## gas-phase reaction Co(acac)2 + HF → CoF(acac) + Hacac, acac: acetylacetonato
ωB97M-V//PBE0-D3(BJ) results
remark: not checked against measurements
reaction enthalpy at 298 K: 79.8 kJ/mol
Gibbs energy of reaction at 298 K and 1 bar: 61 kJ/mol
Gibbs energy of reaction at 500 K and 1 bar: 47 kJ/mol
Gibbs energy of reaction at 700 K and 1 bar: 34 kJ/mol

## amorphous SiO2 on β-Ga2O3(-201), mean line of the regular Si atoms inside the amorphous SiO2 in a stack
PBEsol on HSE06 geometries results
remark: one small model of the interface; the frozen core made Si's shifts 12% too large in test molecules
standard deviation over atoms of the initial-state Si 2p shift: 0.14 eV

## amorphous In-Ga-Zn oxide (In:Ga:Zn = 10:1:1), In atom (bonded to 6 O at 2.09 to 2.47 Å), defect-free, quenched sample 2
r²SCAN with semicore states results
remark: such values missed their lab check, which had only other elements; a learned potential made the glass
quadrupole coupling C_Q of ¹¹⁵In: -188 MHz

## amorphous Ta2O5 surface with an OH density of 4.7 nm⁻², reaction MoOF4 → MoOF3* + F*, at a gas pressure of 10 Pa, in a 1.27 nm² simulation cell
transition-state theory on rev-vdW-DF2//r²SCAN+rVV10 results
remark: this method missed its lab check on sticking probabilities; includes a surface proton's move; one patch of a glass that a learned potential made; the product can fall back, so it assumes a further step that takes 1 s; the slab has a lower form; with estimated vibrations
log10 of the net rate per site in s⁻¹, ignoring competing reactions (150 °C): -6.3
log10 of the net rate per site in s⁻¹, ignoring competing reactions (250 °C): -5.3
log10 of the net rate per site in s⁻¹, ignoring competing reactions (350 °C): -6.3
log10 of the net rate per site in s⁻¹, ignoring competing reactions (450 °C): -7.3